Computed values

MoTe2, atomically thin sheet by MS2 -> VBM depth below vacuum 5.01 eV
H12CuSiN2O6 (P-1) by HSE -> largest on-site spin moment 0.704 μB
ordered CuS0.5Se0.5 (P3m1), under biaxial strain of -2.25% in the (0001) plane, other dimensions fixed by GGA-PBEsol -> avg. NN distance rNN 2.248 Å, shortest S nearest-neighbour distance 2.107 Å, longest S bond length in the first coordination shell 2.260 Å
Zn3CdMg2O6 (P3m1), +3% isotropic strain within the (0001) plane by HSE06@PBE -> calculated energy band gap 1.95 eV